{"formula": "amorphous HfO2 with 6.7 OH groups/nm²", "case": "surface Hf atom (bonded to 6 O, and to N of the adsorbate; 3.3 Å below the adsorbate-free surface's top heavy atom) beside intact adsorbed 1,2,4-triazole, coverage 0.84 per nm²", "xc": "r²SCAN ΔSCF on r²SCAN+rVV10 geometries", "remark": "its lab check passed, but had no case like this; one small patch, and a learned potential made the glass; less sure for a transition metal in a compound", "ΔBE(Hf 4f7/2) vs. the substrate peak [eV]": 0.29, "initial-state contribution to the substrate-referenced hafnium 4f7/2 binding-energy shift [eV]": 0.20, "core-hole screening contribution to the Hf 4f7/2 BE shift relative to the substrate signal [eV]": 0.09}